Calculated properties

Task: estimate the CCSD(T)//ωB97X-D3(BJ) result for the gas-phase electron-impact dissociative ionization e + NbOCl → NbO⁺ + Cl + 2e (remark: not checked against measurements; some of this molecule's thresholds have a large triples correction).
Answer: Eth (thermochemical, 0 K) 11.62 eV

Q: What does r2SCAN-D4//ωB97X-D3(BJ) give for the gas-phase dissociative electron attachment e⁻ + Ti(SiH3)(OMe)3 → Ti(OMe)3⁻ + SiH3 (remark: not checked against measurements)?
A: The Eth (thermochemical, 0 K) is 2.14 eV.

Q: What does ωB97M-V//ωB97X-D3(BJ) give for the gas-phase dissociative electron attachment e⁻ + HCOOH → HCO⁻ + OH (parent molecule: formic acid) (remark: not checked against measurements)?
A: The Eth (thermochemical, 0 K) is 4.29 eV.

Q: What does ωB97M-V//ωB97X-D3(BJ) give for the gas-phase dissociative ionization e⁻ + Ta(NtBu)(NMe2) → Ta(NtBu) + NMe2⁺ + 2 e⁻ (remark: not checked against measurements; a ground state's spin is unsure; the ion is taken intact, though it has a lower isomer)?
A: The Eth (thermochemical, 0 K) is 12.48 eV.

Task: estimate the r2SCAN-D4//ωB97X-D3(BJ) result for the gas-phase DEA reaction GaH(OH)2 + e⁻ → Ga(OH)2 + H⁻ (remark: not checked against measurements).
Answer: Eth (thermochemical, 0 K) 2.56 eV

Task: estimate the CCSD(T)//ωB97X-D3(BJ) result for the Zr⁻ + S channel of DEA to gaseous ZrS (remark: not checked against measurements; some of this molecule's thresholds have a large triples correction; a ground state's spin is unsure; an atom's spin-orbit lowering may be too small).
Answer: Eth (thermochemical, 0 K) 5.25 eV

Q: What does ωB97M-V//ωB97X-D3(BJ) give for the gas-phase dissociative ionization e⁻ + SnF4 → SnF3 + F⁺ + 2 e⁻ (remark: not checked against measurements)?
A: The Eth (thermochemical, 0 K) is 21.94 eV.

Task: estimate the PBE0-D3(BJ)//ωB97X-D3(BJ) result for the gas-phase dissociative electron attachment e⁻ + HfCl3(NHtBu) → HfCl3 + NHtBu⁻ (remark: not checked against measurements).
Answer: Eth (thermochemical, 0 K) 3.83 eV

Q: What does r2SCAN-D4//ωB97X-D3(BJ) give for the gas-phase dissociative electron attachment e⁻ + GeCp(OH) → GeCp⁻ (rearranged) + OH (remark: not checked against measurements)?
A: The Eth (thermochemical, 0 K) is 3.50 eV.

Q: What does B2GP-PLYP-D3(BJ)//ωB97X-D3(BJ) give for the gas-phase dissociative ionization e⁻ + GaMe2(SH) → GaMe(SH) + CH3⁺ + 2 e⁻ (remark: not checked against measurements)?
A: The Eth (thermochemical, 0 K) is 12.92 eV.

Q: What does B2GP-PLYP-D3(BJ)//ωB97X-D3(BJ) give for the gas-phase dissociative ionization e⁻ + SiMe3(NHSiMe3) → SiMe3⁺ + NHSiMe3 + 2 e⁻ (remark: not checked against measurements)?
A: The Eth (thermochemical, 0 K) is 11.12 eV.

Task: estimate the PBE0-D3(BJ)//ωB97X-D3(BJ) result for the gas-phase dissociative electron attachment e⁻ + GaCl2(OSiMe3) → GaCl(OSiMe3)⁻ + Cl (remark: not checked against measurements).
Answer: Eth (thermochemical, 0 K) 1.39 eV

Task: estimate the ωB97M-V//ωB97X-D3(BJ) result for the gas-phase dissociative electron attachment e⁻ + Hdmamp → CH3C(CH2)(CH3)OH + NMe2⁻ (parent molecule: 1-dimethylamino-2-methyl-2-propanol) (remark: not checked against measurements).
Answer: Eth (thermochemical, 0 K) 2.91 eV

Task: estimate the r2SCAN-D4//ωB97X-D3(BJ) result for the gas-phase DEA reaction RuCl2Br + e⁻ → RuCl2 + Br⁻ (remark: not checked against measurements).
Answer: Eth (thermochemical, 0 K) -0.99 eV

Task: estimate the CCSD(T)//ωB97X-D3(BJ) result for the gas-phase dissociative electron attachment e⁻ + AlCl(OEt) → AlCl + OEt⁻ (remark: not checked against measurements).
Answer: Eth (thermochemical, 0 K) 1.19 eV

Task: estimate the PBE0-D3(BJ)//ωB97X-D3(BJ) result for the gas-phase dissociative electron attachment e⁻ + AsH(OMe) → As(OMe) + H⁻ (remark: not checked against measurements).
Answer: Eth (thermochemical, 0 K) 2.20 eV

Q: What does ωB97M-V//ωB97X-D3(BJ) give for the gas-phase ion-pair formation e⁻ + SnCl2(OMe2) → SnCl(OMe2)⁺ + Cl⁻ + e⁻ (remark: not checked against measurements)?
A: The Eth (thermochemical, 0 K) is 6.59 eV.

Task: estimate the PBE0-D3(BJ)//ωB97X-D3(BJ) result for neutral pyridine loss from gaseous AlBr3(py) upon electron attachment to give AlBr3⁻ (py: pyridine) (remark: not checked against measurements).
Answer: Eth (thermochemical, 0 K) 0.10 eV

Q: What does CCSD(T)//ωB97X-D3(BJ) give for the gas-phase dissociative electron attachment e⁻ + RuCl3(NH2) → RuCl3 + NH2⁻ (remark: not checked against measurements; some of this molecule's thresholds have a large triples correction)?
A: The Eth (thermochemical, 0 K) is 1.82 eV.

Task: estimate the B2GP-PLYP-D3(BJ)//ωB97X-D3(BJ) result for the gas-phase dissociative electron attachment e⁻ + TeMe(NHMe) → TeMe + NHMe⁻ (remark: not checked against measurements).
Answer: Eth (thermochemical, 0 K) 1.56 eV

Q: What does ωB97M-V//ωB97X-D3(BJ) give for the formation of the As(NH2)2⁺/NH2⁻ ion pair in electron collisions with free As(NH2)3 molecules (remark: not checked against measurements)?
A: The Eth (thermochemical, 0 K) is 8.64 eV.

Task: estimate the PBE0-D3(BJ)//ωB97X-D3(BJ) result for the gas-phase dissociative electron attachment e⁻ + Si(CH2Ph)Cl3 → SiCl3⁻ + CH2Ph (remark: not checked against measurements).
Answer: Eth (thermochemical, 0 K) 0.51 eV

Q: What does PBE0-D3(BJ)//ωB97X-D3(BJ) give for the gas-phase dissociative ionization e⁻ + TaCl5(OH2) → TaCl5 + H2O⁺ + 2 e⁻ (remark: not checked against measurements)?
A: The Eth (thermochemical, 0 K) is 13.09 eV.

Q: What does ωB97M-V//ωB97X-D3(BJ) give for the gas-phase dissociative electron attachment e⁻ + CuF2 → CuF + F⁻ (remark: not checked against measurements)?
A: The Eth (thermochemical, 0 K) is 0.42 eV.

Q: What does B2GP-PLYP-D3(BJ)//ωB97X-D3(BJ) give for the dissociative (e,2e) ionization of gas-phase TaO(NH2)2 to NH2⁺ and neutral TaO(NH2) (remark: not checked against measurements)?
A: The Eth (thermochemical, 0 K) is 15.76 eV.

Task: estimate the ωB97M-V//ωB97X-D3(BJ) result for the gas-phase dissociative electron attachment e⁻ + GeMe(NH2)2 → GeMe(NH2) + NH2⁻ (remark: not checked against measurements).
Answer: Eth (thermochemical, 0 K) 1.16 eV

Q: What does CCSD(T)//ωB97X-D3(BJ) give for the electron-induced breakup of a free Mo(NH3) molecule into atomic molybdenum, the NH3⁺ cation and 2 outgoing electrons (remark: not checked against measurements; a ground state's spin is unsure)?
A: The Eth (thermochemical, 0 K) is 10.36 eV.

Task: estimate the B2GP-PLYP-D3(BJ)//ωB97X-D3(BJ) result for electron-impact polar dissociation of CO gas to O⁻ + C⁺ (remark: not checked against measurements).
Answer: Eth (thermochemical, 0 K) 20.89 eV

Q: What does ωB97M-V//ωB97X-D3(BJ) give for the gas-phase dissociative ionization e⁻ + La(OMe) → La + OCH3⁺ (rearranged) + 2 e⁻ (remark: not checked against measurements; an atom's spin-orbit lowering may be too small)?
A: The Eth (thermochemical, 0 K) is 12.09 eV.

Task: estimate the B2GP-PLYP-D3(BJ)//ωB97X-D3(BJ) result for the electron-attachment-induced fragmentation of vapor-phase RhHCl2 into RhCl2⁻ and neutral H (remark: not checked against measurements; a ground state's spin is unsure).
Answer: Eth (thermochemical, 0 K) -1.14 eV

Task: estimate the B2GP-PLYP-D3(BJ)//ωB97X-D3(BJ) result for the gas-phase dissociative electron attachment e⁻ + HfCpH2 → HfH2 + Cp⁻ (remark: not checked against measurements).
Answer: Eth (thermochemical, 0 K) 3.14 eV

Q: What does B2GP-PLYP-D3(BJ)//ωB97X-D3(BJ) give for the gas-phase dissociative ionization e⁻ + BiOCl → BiCl + O⁺ + 2 e⁻ (remark: not checked against measurements)?
A: The Eth (thermochemical, 0 K) is 17.19 eV.